1. Zn$_{2}$Cd$_{6}$Se$_{5}$Te$_{3}$ [P3m1, No. 156]: r²SCAN0 calculated lowest direct bandgap 1.805 eV
2. BaSrCa4P2As2 [I4mm]: DD-RSH-CAM calculated lowest direct bandgap 2.691 eV
3. Zr2I5Br [Amm2]: B3LYP calculated lowest direct bandgap 1.196 eV
4. WSBr$_{2}$I$_{2}$ [P1, No. 1]: M05-2X calculated lowest direct bandgap 4.090 eV
5. SnGe6Se3S2Te2 [Imm2]: HSE calculated lowest direct bandgap 0.324 eV
6. Ba$_{6}$K$_{3}$SbP$_{2}$O$_{3}$ [C2/m, No. 12]: DFT-LDA calculated lowest direct bandgap 0.445 eV
7. barium uranium lead oxide (Ba$_{2}$UPbO$_{6}$) [Fm$\bar{3}$m, No. 225]: HSE calculated lowest direct bandgap 2.724 eV, hole effective mass (harmonic mean over directions) 1.541 m₀
8. Pt$_{3}$Zr$_{2}$SSe$_{9}$ [Cm, No. 8]: HSE06+D3 calculated lowest direct bandgap 1.252 eV
9. magnesium mercury selenide (MgHgSe$_{2}$) [C2/c, No. 15]: DSH calculated lowest direct bandgap 2.357 eV
10. BiHg$_{2}$SbO$_{6}$ [R$\bar{3}$, No. 148]: GW (G₀W₀@r²SCAN) calculated lowest direct bandgap 3.033 eV, median energy of optical transitions 7.087 eV
11. hafnium titanium sulfide (Hf$_{3}$TiS$_{8}$), 2D slab, both in-plane lattice constants changed by -3%: r²SCAN calculated lowest direct bandgap 0.689 eV
12. In7Te10 [R32]: r²SCAN calculated lowest direct bandgap 1.363 eV